r²SCAN gives Hf₂TiNi₃PdAs₄ (No. 6) a volume of 15.9 Å³ per atom.

r²SCAN gives CrRh2 (P63/mmc) a volume of 13.5 Å³ per atom.